First-principles data

Within DD-PBE0 on HSE06 geometries, interstitial Fe adjacent to substitutional B in Si (charge +1, spin 2, about Cs symmetry, nucleus: Si with 1 B at 2.14 Å, 3 Si at 2.37 to 2.45 Å and 1 Fe at 2.64 Å, 2.64 Å from the atom with the most spin) (remark: the isotropic part lacks core polarization) is found to have an A$_{iso}$(²⁹Si) of -4.22 MHz and a silicon-29 dipolar hyperfine coupling constant (A∥ − A$_{iso}$)/2 of -0.66 MHz.